{"formula": "SbS", "sg": "C2/c, monoclinic", "xc": "r²SCAN+rVV10", "Debye velocity vD [km/s]": 1.24, "longitudinal sound velocity along the fastest direction [km/s]": 2.84, "minimum sound velocity over all directions [km/s]": 0.65, "longitudinal acoustic impedance of the polycrystalline aggregate [MRayl]": 9.4, "minimum lattice thermal conductivity at 300 K (Cahill model) [W/(m K)]": 0.26}
{"formula": "Li3Mg5Ti14Si2O32", "sg": "P1", "xc": "r²SCAN+U", "Debye velocity vD [km/s]": 4.72, "longitudinal sound velocity along the fastest direction [km/s]": 8.39, "minimum sound velocity over all directions [km/s]": 3.66, "longitudinal acoustic impedance of the polycrystalline aggregate [MRayl]": 30.1, "minimum lattice thermal conductivity at 300 K (Cahill model) [W/(m K)]": 1.41}